| compound | space group | system | method | remark | log10 of the vacancies per host atom needed to trap half of the O (100 °C) | log10 of the vacancies per host atom needed to trap half of the O (400 °C) | log10 of the vacancies per host atom needed to trap half of the O (800 °C) |
|---|---|---|---|---|---|---|---|
| NbN | P-6m2 | oxygen trapped by the nitrogen vacancy | r2SCAN+rVV10 on rescaled r2SCAN geometries | not checked against measurements | -85.8 | -47.8 | -30.3 |